* La5Ir2Zn5 (space group C2/m), (100) surface, 11.5 Å film: HSE12s (remark: doubtful: it includes the strain energy of another functional's geometry) surface energy γ 0.90 J/m²
* CuSbTe (space group Pnma), (110) surface, 8.2 Å film: SCAN+rVV10 (remark: doubtful: it includes the strain energy of another functional's geometry) surface energy γ 0.59 J/m²
* ScIrCoGa (space group F-43m), (110) surface, 12.9 Å film: PBEsol surface energy γ 1.94 J/m²
* CdSn₂As₂ (11-20) (space group R-3m, rhombohedral), t_film = 6.1 Å: PET-OMAD-S (machine-learned potential) surface energy γ 0.60 J/m²
* RbLi₂InCl₆ (11-20) (space group R-3, rhombohedral), t_film = 9.6 Å: HSE06 surface energy γ 0.16 J/m²
* magnesium hexafluorostannate (11-20) (space group R-3, rhombohedral), t_film = 8.0 Å: PBEsol surface energy γ 0.69 J/m²
* Sr₂Sb (100) (space group I4/mmm, tetragonal), t_film = 12.4 Å: WC (remark: doubtful: it includes the strain energy of another functional's geometry) surface energy γ 0.67 J/m²
* Ga3AlPAs3 (space group P3m1), (11-20) surface, 7.9 Å film: AM05 (remark: doubtful: it includes the strain energy of another functional's geometry) surface energy γ 0.61 J/m²